Simulation summary

1. reaction Al(N(CH3)2)3* → Al(N(CH3)2)2* + N(CH3)2* on Al-terminated θ-CuAl2(001) precovered with 1.1 iPr-amd per nm², 1.83 nm² cell, iPr-amd: N,N'-diisopropylacetamidinate: rev-vdW-DF2 transition-state Al–N bond length for the bond being broken 3.19 Å, magnitude of the imaginary vibrational wavenumber at the saddle point, slab kept rigid 154 cm⁻¹, q_Bader(ads) at the TS -1.43 e, zero-point energy correction to the forward activation energy -0.06 eV
2. Al(N(CH₃)₂)(CH₃)* → Al(CH₃)* + N(CH₃)₂* on the Al-terminated D0_23-ZrAl₃(110) surface: rev-vdW-DF2 transition-state Al–N bond length for the bond being broken 3.08 Å, magnitude of the imaginary vibrational wavenumber at the saddle point, slab kept rigid 115 cm⁻¹, q_Bader(ads) at the TS -0.81 e, zero-point energy correction to the forward activation energy -0.04 eV
3. the reaction Al(dmap)Cl2* → AlCl2* + dmap* on Al-terminated Ni2Al3(10-11), dmap: 1-dimethylamino-2-propoxide: rev-vdW-DF2 (remark: DFT didn't follow the whole path) transition-state Al–N bond length for the bond being broken 3.63 Å, magnitude of the imaginary vibrational wavenumber at the saddle point, slab kept rigid 40 cm⁻¹, q_Bader(ads) at the TS -1.81 e, zero-point energy correction to the forward activation energy -0.07 eV
4. reaction AlH3(N(CH3)3)* → AlH3* + N(CH3)3* on Al/Cu-terminated η2-CuAl(001) (axes b < c < a): rev-vdW-DF2 (remark: the saddle has no imaginary mode on a rigid slab) transition-state Al–N bond length for the bond being broken 3.40 Å, q_Bader(ads) at the TS -0.52 e, zero-point energy correction to the forward activation energy -0.13 eV